Calculated properties

Crystal; Symmetry; Case; Functional; Result
Sn2SbVO6; Pmm2; -; DFT (PBE); "density of states within about 0.2 eV of the Fermi level 0.239 states/eV per atom; spin polarisation near the Fermi level 75.33 %; largest spin moment on one atom 0.817 μB"
ZrGeSi2O8; P2/m; (100) biaxial strain, ε∥ = +2%, ε⊥ = 0; PBE0@PBE; theoretical band gap 4.14 eV